Simulation summary

tetragonal YGaN2 (P-4m2), +0.75% uniaxial strain along [001] | DFT-PBE | electron effective mass: 0.22 m_0
monoclinic ordered Sc0.5In0.5N (C2/m) | DFT-PBEsol (remark: doubtful) | electron effective mass: 0.41 m_0
orthorhombic Ga6NP5 (C222) | DFT (LDA) | electron effective mass: 0.09 m_0
orthorhombic ordered AgTa0.5Nb0.5O3 (Amm2) | revPBE | electron effective mass: 0.72 m_0
tetragonal BaPb3Al2Ta2O12 (I4mm) | DFT-PBEsol (remark: doubtful) | electron effective mass: 0.41 m_0
vacancy-ordered double perovskite Rb2SnCl6 | AM05 | electron effective mass: 0.55 m_0
cubic ordered Cs0.5Rb0.5CdF3 (Fm-3m), +2% uniaxial strain along [111] | WC | electron effective mass: 0.41 m_0
orthorhombic BaPbHfZrO6 (Pmmm), +1% uniaxial strain along [010] | DFT-PBEsol (remark: doubtful) | electron effective mass: 0.69 m_0
monoclinic ordered Sn0.5GeSi1.5N4 (C2), +2% biaxial strain in the (001) plane, other dimensions held | DFT-PBEsol | electron effective mass: 0.28 m_0
monoclinic ordered WS1.75Te0.25 (Cm), +1.6% uniaxial strain along [100] | GFN1-xTB (tight binding) | electron effective mass: 0.97 m_0
monoclinic ordered Al2S1.5Se1.5 (P2/m) | DFT (LDA) | electron effective mass: 0.28 m_0
orthorhombic ordered MoSe0.5Te1.5 (Imm2) | rev-vdW-DF2 (remark: doubtful) | electron effective mass: 0.54 m_0